[HSE06] triclinic Cs2I4O11 [P1]: theoretical band gap = 4.38 eV
[r²SCAN] Ga3Al3O8 [Cm]: theoretical band gap = 3.88 eV